compound, space group, case, method, remark, bulk modulus [GPa]
Sc4CuAuZnAl, R-3m, 2 + 2 superlattice, MACE-MPA-0 (machine-learned potential), -, 76
Ba8PbGeP2, P4/mmm, 1 + 1 superlattice, PET-OMat-S (machine-learned potential), -, 22
L21 TaCo2Al, -, -, PET-OMat-S (machine-learned potential), -, 197
Sr2Fe2Bi2N, C2/m, -, PET-OMat-S (machine-learned potential), not the ground state, 46
ZrSnS4, "I-4, #82", -, PBEsol, -, 10
Ti4Cu3Ni3, "Cmmm, #65", 1/1 superlattice, MACE-MPA-0 (machine-learned potential), -, 134
Sc4AuCu2Cd, "R-3m, #166", -, SevenNet-0 (machine-learned potential), -, 85
MoPd2, "I4/mmm, #139", -, HSE06, -, 218
La2AgAuIn6, "P4mm, #99", 1/1 superlattice, PBEsol, -, 71
IrGeP, Pmn21, -, PBEsol, -, 187
Ti2AgAu, "Pmm2, #25", 1/1 superlattice, MACE-MPA-0 (machine-learned potential), -, 121
BaSrRuNbO6, "F-43m, #216", 1/1 superlattice, SevenNet-l3i5 (machine-learned potential), -, 169